First-principles data

W2Nb2Ge3Si5 [P4mm] | DFT-PBEsol | formation energy -0.38 eV per atom